Calculated properties

* Pd11 V1 (010) (Cmmm, #65), 5.8 Å slab: GGA-PBEsol surface energy 1.86 J/m2
* Au2 Mn1 Zn1 (110) (Fm-3m, #225), 8.9 Å slab: optPBE-vdW (remark: doubtful) spin polarisation near the Fermi level -23.64 %